* 4-layer stack of BN in Ab Ba Ab Ba stacking, sites lettered from the bottom, anions in capitals: HSE06 on r2SCAN+rVV10 geometries (remark: not checked against measurements) mean electrostatic potential at layer 2's atoms minus layer 1's (from the bottom) 22.8 mV, mean electrostatic potential at layer 3's atoms minus layer 2's (from the bottom) -0.1 mV, mean electrostatic potential at layer 4's atoms minus layer 3's (from the bottom) -22.5 mV
* 5-layer MoS2 with AbA BcB AbA BaB AbA stacking, sites lettered from the bottom, anions in capitals: rev-vdW-DF2 with spin-orbit coupling (remark: not checked against measurements) mean electrostatic potential at layer 2's atoms minus layer 1's (from the bottom) -51.2 mV, mean electrostatic potential at layer 3's atoms minus layer 2's (from the bottom) 60.0 mV, mean electrostatic potential at layer 4's atoms minus layer 3's (from the bottom) -0.4 mV, mean electrostatic potential at layer 5's atoms minus layer 4's (from the bottom) -8.7 mV
* AbA CaC AcA CbC stacking polytype of 4-layer WSe2, sites lettered from the bottom, anions in capitals: rev-vdW-DF2 (remark: not checked against measurements) mean electrostatic potential at layer 2's atoms minus layer 1's (from the bottom) 61.3 mV, mean electrostatic potential at layer 3's atoms minus layer 2's (from the bottom) 0.0 mV, mean electrostatic potential at layer 4's atoms minus layer 3's (from the bottom) -61.3 mV
* 4-layer WS2 with AbA BcB AbA BcB stacking, sites lettered from the bottom, anions in capitals: rev-vdW-DF2 with spin-orbit coupling (remark: not checked against measurements) mean electrostatic potential at layer 2's atoms minus layer 1's (from the bottom) -50.7 mV, mean electrostatic potential at layer 3's atoms minus layer 2's (from the bottom) 59.2 mV, mean electrostatic potential at layer 4's atoms minus layer 3's (from the bottom) -67.9 mV
* 4-layer stack of H-MoTe2 in AbA CaC AbA BcB stacking, sites lettered from the bottom, anions in capitals: HSE06 on r2SCAN+rVV10 geometries (remark: not checked against measurements) mean electrostatic potential at layer 2's atoms minus layer 1's (from the bottom) 57.1 mV, mean electrostatic potential at layer 3's atoms minus layer 2's (from the bottom) -51.1 mV, mean electrostatic potential at layer 4's atoms minus layer 3's (from the bottom) -59.3 mV
* 4-layer MoSe2 with AbA CaC AbA BcB stacking, sites lettered from the bottom, anions in capitals: rev-vdW-DF2 with spin-orbit coupling (remark: not checked against measurements) mean electrostatic potential at layer 2's atoms minus layer 1's (from the bottom) 61.2 mV, mean electrostatic potential at layer 3's atoms minus layer 2's (from the bottom) -52.7 mV, mean electrostatic potential at layer 4's atoms minus layer 3's (from the bottom) -63.3 mV
* 6-layer stack of InSe in AbbA BccB AbbA BccB AbbA BccB stacking, sites lettered from the bottom, anions in capitals: rev-vdW-DF2 (remark: not checked against measurements) mean electrostatic potential at layer 2's atoms minus layer 1's (from the bottom) 11.6 mV, mean electrostatic potential at layer 3's atoms minus layer 2's (from the bottom) 16.0 mV, mean electrostatic potential at layer 4's atoms minus layer 3's (from the bottom) -11.0 mV, mean electrostatic potential at layer 5's atoms minus layer 4's (from the bottom) 8.2 mV, mean electrostatic potential at layer 6's atoms minus layer 5's (from the bottom) -31.9 mV